Calculated properties

At the MS0 level, the point defect Sn_As (site 1 of 4) in trigonal In5AlN2As4 (P3m1) (site fraction 1/12) shows a N(E) within ~0.4 eV of EF of 0.128 states/eV per atom.
At the PET-MAD-S 1.6 (machine-learned potential) level, the neutral point defect Ag_Au in tetragonal AuAg2 (I41/amd) (in the silver-rich limit, using a cell of 24 atoms) shows an E_form of -0.1 eV.
According to DFT-PBEsol, the point defect Ta_Ti in tetragonal Ti2In5 (P4/mbm) (site fraction 1/8) has a substitution energy E_sub of 0.8 eV.
According to DFT (r2SCAN), a (001) slab of monazite-type lead selenate (slab thickness = 10.5 Å) has a specific surface energy of 0.3 J/m².
At the vdW-DF3-opt1 level, a (001) slab of monoclinic GeSi2O6 (C2/c) (slab thickness = 9.0 Å) shows a conduction band minimum below the vacuum level of 6.0 eV.
At the B3PW91 level, monoclinic ZrMoWO8 (Cc) (remark: doubtful: it includes the strain energy of another functional's geometry) shows an energy of mixing ΔE_mix (reference states: ZrMo2O8 and ZrW2O8, both in space group C2/c) of 0.197 meV/atom.
According to optB88-vdW, the point defect Au_Rh in rhombohedral Zr4RhCu3 (R-3m) (site fraction 1/4) has a N(E) within ~0.4 eV of EF of 0.931 states/eV per atom.
According to hybrid DFT (HSE06), the point defect Tl_In in orthorhombic In2GaAl4P7 (Imm2) (site fraction 1/4) has a theoretical largest Eg near the Fermi energy of 1.968 eV and a theoretical E_LUMO − E_HOMO of 1.968 eV.
According to DFT-PBEsol, the point defect S_O in hexagonal La5Si3O (P63/mcm) (site fraction 1/4) has a substitution energy E_sub of 1.9 eV.
According to r²SCAN+D3(BJ), monoclinic ordered PtS1.25Te0.75 (Pm) has a lattice parameter along the a axis of 6.448 angstrom, a unit cell dimension b of 3.739 angstrom, a unit cell dimension c of 10.40 angstrom, a density ρ of 8.770 g/cm3, an average nearest-neighbor distance ⟨dNN⟩ of 2.466 angstrom and a cell angle beta (conventional cell) of 91.50 degrees.
At the PET-MAD-S 1.6 (machine-learned potential) level, the neutral point defect V_Ba in triclinic BaMg3Ga2 (P-1) (supercell size: 36 atoms, reference: pure elements) shows an E_form of 3.2 eV.
At the N12 level, tetragonal Zr2BiO2 (I4/mmm) shows a N(E) within ~0.4 eV of EF of 0.345 states/eV per atom.